With r2SCAN, we obtain for an O atom (bonded to 4 Zn; 2.01 Å from the defect) at interstitial H (charge +1; as a hydroxyl; nearest metals In at 2.5 Å, Zn at 2.5 Å, Zn at 2.6 Å, Zn at 2.8 Å and Zn at 2.8 Å) in amorphous InZnO_x (In/Zn = 1/5) (remark: such values missed their lab check; a learned potential made the glass; includes a lasting rearrangement of the glass) a ¹⁷O NMR quadrupolar coupling parameter C_Q of -2.21 MHz and an electric field gradient asymmetry parameter of 0.45.

With optB88-vdW on rev-vdW-DF2 geometries, we obtain for an ordered monolayer of the carboxylic acid C5H10O2 (R-COOH → RCOO* + ½ H2, R = butyl) on Cu(110) (clean surface) (remark: not checked against measurements; a thicker slab binds a little more weakly; a small difference, which magnifies errors) a reaction energy ΔEr per molecule inserted into the monolayer (from 3.72 to 4.46 molecules/nm², negative if downhill) of -1.9 eV and a reaction energy ΔEr per molecule inserted into the monolayer (from 4.46 to 5.58 molecules/nm², negative if downhill) of -1.4 eV.

With rev-vdW-DF2, we obtain for the surface reaction SiHCH₃* → CH₃* + SiH* on the Si termination of HfSi(210) indexed with b < c < a (remark: not checked against measurements) a reaction energy for separately adsorbed reactants and products of 0.81 eV.

With ωB97X-D3(BJ), we obtain for the gas-phase abstraction Al(N(CH3)2)3 + O → Al(CH3NCH2)(N(CH3)2)2 + OH a Hirshfeld atomic charge of aluminum in product 1 of 0.59 e, an interatomic distance R(O-H) of the newly created bond in the second product of 0.98 angstrom, a Mayer bond order between the newly bonded O and H atoms in the second product of 0.99 and a Hirshfeld partial charge q(O) in the second product of -0.17 e.

Calculations on Mo on Si's site in NbSi2 [P6222] with optB86b-vdW on r²SCAN geometries (remark: not checked against measurements) yield a heat of solution of molybdenum (references: bulk Mo and bulk Si) of 2.38 eV.

With r²SCAN+rVV10, we obtain for N/Ir(100) with 3.4 N atoms nm⁻² adsorbed on the originally clean surface (cell area 1.18 nm²) (remark: a rebuilt layer, which a real surface needn't reach) a mean net atomic charge (Bader) before modification, surface Ir that gains 1 added N neighbours of -0.06 e, a post-modification mean Bader charge of surface Ir bound to 1 added N of 0.23 e, a mean d(Ir–Ir) of intact back bonds, pre-modification, surface Ir receiving 1 added N of 2.675 angstrom and a mean interatomic distance along intact Ir–Ir back bonds in the modified surface, for surface Ir binding 1 added N of 2.755 angstrom.

With RPBE//r²SCAN+rVV10, we obtain for initially bare MgO(100), after replacing 5.7 O per nm² by 2 Cl each (1.41 nm² cell) (remark: a rebuilt layer, which a real surface needn't reach) a vacuum level offset between the modified and unmodified surfaces (modified minus unmodified), referenced to the bulk-like region of the slab of 2.16 eV.

With PBEsol (partly with r²SCAN force constants) + T-matrix and Boltzmann transport, we obtain for Co on C's site in 3C-SiC [F-43m] (charge +2, 1 unpaired electron, Co relaxed off the site, like an interstitial beside a vacancy, no free-carrier scattering) (remark: the same calculation in r2SCAN missed its lab check on dopants that give free carriers; the defect's scattering is probably a little low; leaves out scattering by the defect's spin or reorientation; may not be converged in the phonon mesh; from a small supercell, whose images affect the defect strongly; the force constants are rough; sensitive to a small gap between the defect's levels) a phonon thermal conductivity at 300 K and a defect density of 1 × 10¹⁷ cm⁻³ of 479 W/m·K, a κL at 300 K with 1 × 10¹⁸ defects/cm³ of 449 W/m·K, a lattice thermal conductivity (LTC) with 1 × 10^19 defects/cm^3 at T = 300 K of 323 W/m·K and a lattice thermal conductivity at 300 K for a defect concentration of 1 × 10²⁰ cm⁻³ of 151 W/m·K.

With HSE06, we obtain for an O vacancy with added N near the interface of SiO₂ on the (001) surface of Si (model 2) (depth in Si = 0.8 Å, relative to interface 1) (remark: one site in one model; includes a wider rearrangement of the stack; its depth differs with its charge; this method missed its lab check) a trap energy ET − EV for the +1/0 transition, referenced to the Si valence band of 0.56 eV.

With optB88-vdW//rev-vdW-DF2, we obtain for TiCpCl3 adsorbed on Si-terminated C54-TiSi2(111) precovered with 17.6 Ti per nm² (A = 1.36 nm²) (remark: the same calculation in rev-vdW-DF2 missed its lab check on clean surfaces; the program warned about an electronic state; an adsorbed state may be short-lived; it may split as it lands; it binds differently on the clean surface) a change in adsorption energy relative to the clean surface (positive = weaker binding) of -3.90 eV.

With RPBE//rev-vdW-DF2, we obtain for NH adsorbed on the Al/Ru termination of RuAl(110) (remark: the same calculation in rev-vdW-DF2 missed its lab check) a formation energy referenced to gas-phase NH₃ and H₂ of -0.01 eV.

With B3LYP-D4/C-PCM, we obtain for the first intermediate in the aqueous cleavage of the Ti-N bond of TiF3-NHTi(OH)3 (a cluster model of the oxidised surface of a nitride of Ti) by HO2⁻ (keeping its O-O bond) (3 further explicit waters, etchant at 1 mol/L, a path on which the metal first binds the new group; at this point: with the bond whole and a new group other than water on the metal) a Ti-N bond distance (bond to the leaving group) of 2.121 angstrom.

With r²SCAN+rVV10, we obtain for acetic acid adsorbed on bare diamond(100), with symmetric dimers (2×1) (coverage 0.99 per nm², intact) (remark: a lower magnetic state wasn't used; at best metastable, as a reacted form is lower in r2SCAN+rVV10) a shortest C(ads)–C(surf) bond of 1.58 angstrom, a shortest bond from adsorbate O to surface C of 1.43 angstrom, a largest Δd(C-O) on adsorption of 0.287 angstrom, a largest C-C bond length change, adsorbed minus free molecule of 0.012 angstrom and a largest Δd(O-H) on adsorption of 0.003 angstrom.

With harmonic transition-state theory on optB88-vdW//rev-vdW-DF2, we obtain for the reaction AlH(CH₃)₂* → Al(CH₃)₂* + H* on Al-terminated Al₃Ti(110) precovered with 3.6 CH₃CH(CH₃)O per nm² (A = 1.4 nm²) (remark: the same calculation in rev-vdW-DF2 missed its lab check on clean surfaces' barriers; the layer rearranges into a higher form than its reference, and a lower one may exist; an adsorbed state may be short-lived; the barrier may be too low, as DFT didn't follow the whole path) a log10(kf/s⁻¹) at 200 °C of 4.5, a log10(kf/s⁻¹) at 300 °C of 6.1, a log10(kf/s⁻¹) at 400 °C of 7.3 and a log10 of the reverse rate constant in s⁻¹ at 300 °C, per site at unit coverages of 0.3.

With RPBE + defect scattering theory, we obtain for the O–vacancy complex (Oᵢ–V_Zr) in cubic AlZr₃ [Pm3̄m] (remark: not checked against measurements) a residual resistivity increase per at.% of defects, dilute limit of 46.2 μΩ cm per at.%.

With rev-vdW-DF2, we obtain for the reaction Rh(C2H4)2(acac)* → Rh(C2H4)2* + acac* on Rh(100) (acac: acetylacetonate) (remark: this method missed its lab check; DFT didn't follow the whole path) a reaction barrier measured from the adsorbed reactant of 0.79 eV and an apparent activation energy relative to the gas-phase reactant of -2.25 eV.

With DD-PBE0 on HSE06 geometries, we obtain for the Lu–S complex (Lu_Hf–S_O) in m-HfO₂ (charge 0, spin 1/2, on the O site with 3 Hf at a mean 2.08 Å, about C1 symmetry, nucleus: Lu with 6 O at 2.14 to 2.31 Å and 1 S at 2.89 Å, part of the defect, 2.89 Å from the atom with the most spin) (remark: this charge is never the stable one; the isotropic part lacks core polarization) an isotropic ¹⁷⁵Lu hyperfine coupling a of 18.3 MHz and an anisotropic ¹⁷⁵Lu hyperfine constant b (A∥ = a + 2b) of 8.68 MHz.

Calculations on an In atom (neighbours O at 2.11, 2.12, 2.17, 2.27 and 2.30 Å; H at 1.98 Å; nearest metal In at 3.18 Å; 1.97 Å from the defect) at an O vacancy holding one H (charge +1; as H on metal; the missing O was bonded to 3 In; nearest metals In at 2.0 Å, In at 2.1 Å, In at 2.4 Å, Ga at 3.1 Å and Zn at 3.3 Å) in amorphous In-Ga-Zn oxide (In:Ga:Zn = 2:3:1) with r2SCAN (remark: not checked against measurements; a learned potential made the glass; without the cell's charged background, about 0.2 eV higher per unit of positive charge; with the core hole its sign may differ) yield an initial-state contribution to the In 1s binding energy shift from the average over In atoms in the defect-free film of 0.13 eV and an initial-state indium 1s core-electron binding energy minus that of the same atom without the defect of 0.42 eV.

Calculations on Al(C2H5)3 adsorbed on Al-terminated θ-CuAl2(001) precovered with 2.2 Me-amd per nm² (1.83 nm² cell, Me-amd: N,N'-dimethylacetamidinate) with r²SCAN+rVV10//rev-vdW-DF2 (remark: the same calculation in rev-vdW-DF2 missed its lab check on clean surfaces; the surface itself rearranges; the layer has a lower arrangement that the search missed; the clean surface's cell may differ in width) yield a change in adsorption energy relative to the clean surface (positive = weaker binding) of 0.07 eV.

Calculations on solid Os(C10H16)(cod) (C10H16 has SMILES C=C[CH-]CCC(C)=C([CH2-])C) (molecular crystal, space group Pbca, 8 formula units per primitive cell, hypothetical packing copied from the Ru analogue) with PBE0-D4//rev-vdW-DF2 (remark: the same calculation in rev-vdW-DF2 missed its lab check on differences between like compounds) yield an electronic sublimation energy (no vibrational corrections) of 96.9 kJ mol⁻¹, an enthalpy of sublimation at 298 K, estimated as the static sublimation energy minus 2RT of 91.9 kJ mol⁻¹ and a change in D4 dispersion energy on sublimation (static, gas minus crystal) of 116.5 kJ mol⁻¹.

Calculations on O interstitial near the m-HfO₂(001)/a-SiO₂ interface (d = 0.1 Å from interface 2 into a-SiO₂, bonding: 2 Si (q = 0), 2 Si (q = -2)) with TASK (remark: one site in one model; one charge is only metastable; includes a wider rearrangement of the stack; the defect moves or rebonds away from this site; its depth differs with its charge; the same calculation in HSE06 missed its lab check) yield a (-1/-2) charge transition level above the VBM of monoclinic HfO₂ of -0.41 eV.

Calculations on a C atom (in C3H9OSi; bonded to 3 H and Si; one of 2 alike) of the adsorbed product of the step O-SiMe3* + H2O2 → O-SiMe2(OMe)* + H2O (earlier: SiMe3(NMe2) binds at O-H and loses NMe2 as HNMe2) on SiO₂(101) (α-cristobalite, single SiOH: 4.9 nm⁻²) (θ = 0.61 nm⁻²) with PBEsol ΔSCF on r²SCAN+rVV10 geometries (remark: not checked against measurements; the product may have lower forms) yield a C 1s binding energy shift vs. C bound to 3 H and Si in gas-phase DMATMS of 0.16 eV.

With r²SCAN ΔSCF on HSE06 geometries, we obtain for a Si atom (bonded to 1 O at 1.65 Å, 2 N at 1.75 to 1.80 Å and 1 Si at 2.48 Å; 1.4 Å from the defect's centre; 3.8 Å into the amorphous Si4O5N2 from the interface) at an O vacancy (charge 0; 4.2 Å into the amorphous Si4O5N2 from the interface) in a stack of Si4O5N2 on Si(001) (remark: atoms' shifts narrowly missed their lab check; one small model of the interface; the frozen core made Si's shifts 12% too large in test molecules) a Si 2p BE shift vs. the same atom without the defect of -0.43 eV.

With binary-encounter-Bethe (BEB) theory on Hartree-Fock orbitals with an ωB97M-V threshold, we obtain for gaseous Hf(vinyl)(NMe2)3 (name: tris(dimethylamido)(vinyl)hafnium) (remark: not checked against measurements) a total electron-impact ionization cross section at 50 eV of 30.9 Å², a total electron-impact ionization cross section at 70 eV of 32.8 Å², a total electron-impact ionization cross section at 100 eV of 32.0 Å², a total electron-impact ionization cross section at 200 eV of 25.4 Å², a total electron-impact ionization cross section at 500 eV of 14.9 Å² and a total electron-impact ionization cross section at 1000 eV of 9.02 Å².

Calculations on a C atom (in CHO2; bonded to H and 2 O) of reacted HCOOH (split into CHO2 (on Ga) and H (on N)) on bare GaN(101̄0) surface (θ = 1.01 nm⁻²) with r²SCAN on r²SCAN+rVV10 geometries (remark: other products may be lower; less sure, as electrons probably drifted into a level that the hole pulls down) yield a Bader charge on C in the core-hole state, including the charge of the hole of 0.47 e and an increase in the adsorbate's Bader electron population with the core hole (an overestimate of the charge transfer) of 0.53.

With r2SCAN, we obtain for an O atom (bonded to 1 In and 2 Ga; 3.65 Å from the defect) at an O vacancy (charge 0; the missing O was bonded to 1 In and 2 Ga; nearest metals Ga at 1.4 Å, Ga at 1.5 Å, In at 3.3 Å, In at 3.4 Å and Ga at 3.5 Å) in amorphous In-Ga-Zn oxide (In:Ga:Zn = 1:2:1) (remark: such values missed their lab check; a learned potential made the glass; includes a lasting rearrangement of the glass; the sign means little, as η is near 1) a ¹⁷O NMR quadrupolar coupling parameter C_Q of -5.28 MHz and an electric field gradient asymmetry parameter of 0.99.

With r2SCAN, we obtain for an O vacancy near the interface of HfO2/SiO2 on Si0.5Ge0.5(001) strained to Si (0.7 Å into the amorphous SiO2 from interface 1, the upper (001) face of Si0.5Ge0.5 against SiO2, total charge 0, reaction: Si-Si + H2O → Si-OH + H-Si) (remark: one path at one site in one model; not checked against measurements) an Ea,fwd of 0.81 eV, a reverse reaction barrier of 2.13 eV and a reaction energy of -1.32 eV.

Calculations on a Ca dopant on a Sn site in rutile SnO₂ (N↑ − N↓ equivalent to 1 μB at q = -1 and 0 μB at q = -2) with HSE06 (remark: the carrier changes its orbital on the way; from an extrapolated curve; such barriers missed their lab check, and real ones can be far lower) yield a classical hole capture barrier at charge -2 from the configuration coordinate diagram of 0.00 eV.

Calculations on the reaction O-H* + AlCl3 → O-AlCl2* + HCl (first ligand exchange) on hydroxylated m-ZrO₂(1̄11) surface with 2.3 nm⁻² terminal OH, 2.3 nm⁻² bridging OH and 2.3 nm⁻² H₂O (simulation cell of area 1.33 nm²) with r²SCAN+rVV10 (remark: includes a rearrangement of the surface) yield a zero-point correction to the adsorption energy of the unreacted molecule of 0.01 eV.

With HISS, we obtain for an N vacancy with added H near the interface of Al2SiO5 on GaN(0001) (1.5 Å into the GaN from interface 1, the Ga face, (0001), of GaN against Al2SiO5) (remark: one site in one model; the defect moves or rebonds away from this site; the passivant doesn't stay bonded at the defect; not checked against measurements) an energy released on binding a free H atom, with the defect in charge state +1 both before and after of 1.25 eV.

Calculations on a C atom (bonded to H and 2 O, and to Ta of the surface) of intact adsorbed HCOOH on adsorbate-free Ta (110) facet (θ = 0.81 nm⁻²) with r²SCAN ΔSCF on r²SCAN+rVV10 geometries yield a C 1s binding energy (referenced to the Fermi level, calibrated to one measured line) of 287.03 eV.

With rev-vdW-DF2, we obtain for the CH₃CH(CH₂)OH/Pt(111) adsorption system a shortest C–Pt bond length between adsorbate and surface of 2.08 angstrom, a shortest O–Pt bond length between adsorbate and surface of 2.27 angstrom, an intramolecular C–C bond length of the adsorbed species of 1.52 angstrom and a d(C–O) in the adsorbate of 1.47 angstrom.